{"compound": "K3Nb(O2)4", "space_group": "I-42m, #121", "method": "HSE06 hybrid DFT", "calculated energy band gap [eV]": 4.6}
{"compound": "C4Cl4", "space_group": "P-1", "method": "HSE06 hybrid DFT", "calculated energy band gap [eV]": 3.0}
{"compound": "Ag2PbHg2O4", "space_group": "P4/nbm, #125", "method": "r²SCAN+rVV10", "atomic volume [Å³ per atom]": 17}
{"compound": "hexagonal La2O2S", "method": "DFT (PBE)", "calculated direct gap Eg^dir [eV]": 3.18}
{"compound": "NaCl-type GdN", "method": "DFT (PBE)", "magnetization M [μB per atom]": 3.5, "lab value": "saturation moment per atom = 3.5 μB"}
{"compound": "MnNiP", "space_group": "F-43m", "method": "DFT (PBE)", "atomic volume [Å³ per atom]": 14}
{"compound": "Ba2ZrSnO6", "space_group": "P-3m1, #164", "method": "HSEsol", "magnetization M [μB per atom]": 0.0}
{"compound": "CaEuS2", "space_group": "P4/mmm, #123", "method": "r2SCAN meta-GGA", "calculated energy band gap [eV]": 0.0}
{"compound": "PbMgGe2O6", "space_group": "P-3, #147", "method": "HSE06 hybrid DFT", "calculated direct gap Eg^dir [eV]": 4.84}
{"compound": "NaAs2F7", "space_group": "Pmmn", "method": "HSE06 hybrid DFT", "calculated energy band gap [eV]": 6.2}
{"compound": "FeBO3", "space_group": "P6322, #182", "method": "r2SCAN meta-GGA", "maximum magnetic moment on an individual atom [μ_B]": 3.94, "saturation magnetic polarisation Js [T]": 0.00, "energy advantage of parallel spin alignment over the best alternative arrangement [meV per magnetic atom]": -171, "lab value": "FeBO3 (R-3c): ordered moment = 4.7 μB (for Fe, 77 K); FeBO3 (calcite type, R-3c): saturation magnetisation = 0.011 T (300 K, weak ferromagnetic moment)"}
{"compound": "SmPtIn", "space_group": "P-62m", "method": "DFT (PBE)", "remark": "4f moments left out", "magnetization M [μB per atom]": 0.0}